HSE06 gives La on the Ba site (La_{Ba}) in ZrSc₂BaO₆ (Pmn2₁, No. 31) (on 1 of 4 sublattice sites) a substitution energy of 0.38 eV. HSE06 gives the (10-10) facet of Zn₂CdS₃ (P31m, No. 157) (17.5 Å thick film) a theoretical band gap of 3.02 eV. r2SCAN predicts that the (11-20) facet of Ba₂N (R-3m, No. 166) (9.9 Å thick film) (remark: doubtful: it includes the strain energy of another functional's geometry) has a specific surface energy of 0.33 J/m². vdW-DF-C09 predicts that Ir on the Cu site (Ir_{Cu}) in delafossite AlCuO₂ (R-3m, No. 166) (on 1 of 16 sublattice sites) (remark: doubtful: the moment doesn't fit the electron count, so bands are partly filled on this k-mesh) has a theoretical largest energy gap near the Fermi level of 1.271 eV and a theoretical gap between the highest occupied and lowest unoccupied levels of 0.000 eV. HSE06 predicts that P on the Se site (P_{Se}) in AgPt₂Se₄ (I4₁/amd, No. 141) (on 1 of 16 sublattice sites) has a DOS within ~0.4 eV of EF of 0.376 states/eV per atom. r2SCAN gives Te on the Cl site (Te_{Cl}) in WLuO₄Cl (P-1, No. 2) (on 1 of 4 sublattice sites) (remark: doubtful: it includes the strain energy of another functional's geometry) a substitution energy of 3.38 eV. PBEsol gives a neutral F interstitial defect (Fᵢ) in GeSi₇C₇Sn (Pmm2, No. 25) (32-atom cell, chemical potentials of the pure elements) (remark: doubtful) a defect formation enthalpy ΔHf of -0.94 eV. r2SCAN predicts that a neutral Zr antisite on the Cr site (Zr_{Cr}) (11-fold site) in Cr₆ZrP₄ (P-6m2, No. 187) (33-atom simulation cell) has an average outward relaxation of the first-neighbor shell around the defect of 0.081 Å and a largest host-atom relaxation distance of 0.171 Å. r2SCAN predicts that the (110) facet of Al₄RuSc₅ (P4/mmm, No. 123) (4.7 Å thick film) has an average nearest-neighbor distance of 2.831 Å, a z_max − z_min of the slab's atomic positions of 3.087 Å and a minimum distance between any two atoms of 2.640 Å. GAM gives a neutral S-on-Se antisite (site 1 of 4) in CdHg7S4Se4 (Pm) (32-atom cell, from the pure elements) (remark: doubtful: it includes the strain energy of another functional's geometry) a defect formation enthalpy ΔHf of -0.03 eV. PBEsol gives Zr on the Co site (Zr_{Co}) in D019 Co₃Mo (P6₃/mmc, No. 194) (on 1 of 18 sublattice sites) (remark: doubtful) a net magnetic moment of the simulation cell (spin only) of 1.011 Bohr magnetons. HSE06 gives MoTa₂Si₂ (P4/mbm, No. 127) a DOS within ~0.2 eV of EF of 0.417 states/eV per atom. SCAN+rVV10 gives the (111) facet of SnRa₂ (Fm-3m, No. 225) (9.8 Å thick film) an E_vac − E_CBM of 2.11 eV. HSE06 predicts that the neutral Se vacancy (V_{Se}) in a sheet of ordered GeS₀.₅Se₀.₅ (32-atom simulation cell) has a theoretical largest energy gap near the Fermi level of 1.249 eV and a theoretical gap between the highest occupied and lowest unoccupied levels of 1.249 eV. TASK predicts that the (110) facet of ZrLu₂O₅ (Cmcm, No. 63) (7.6 Å thick film) (remark: doubtful) has a theoretical direct gap Eg,dir of 5.398 eV. r2SCAN predicts that a neutral Ru antisite on the La site (Ru_{La}) in CoRu₃La₂ (R-3m, No. 166) (24-atom simulation cell) has a DOS within ~0.4 eV of EF of 1.054 states/eV per atom, a spin polarisation near the Fermi level of -23.20 %, a net magnetic moment of the simulation cell (spin only) of 9.374 Bohr magnetons and a maximum site-projected spin moment of 1.644 Bohr magnetons.